DFT results

Crystal, Space group, Theory, Result
lithium iron nickel antimonide LiFe2Ni3Sb3, Imm2, r2SCAN, bulk elastic modulus 112 GPa
InAlN2, I-42d, r2SCAN, theoretical density 5.54 g/cm3; cohesion energy 4.72 eV per atom